When a (10-10) slab of Bi2AsSe in R-3m (film 10.6 angstroms in thickness) is calculated with r2SCAN, the surface energy γ is 0.17 J/m².
We ran mBEEF on CoNi3B4 in Cm and found that its electronic density of states near the Fermi level (within about 0.4 eV) is 0.357 states/eV per atom.
When a (11-20) slab of ordered Cd0.2Hg0.4Zn0.4Se in R3m (film 6.3 angstroms in thickness) is calculated with HSE06, the calculated band gap is 2.03 eV.
When the (010) surface of MnFe4Ni in Amm2 (4.2 Å film) is calculated with PET-OMat-S (machine-learned potential), the surface energy γ is 2.40 J/m².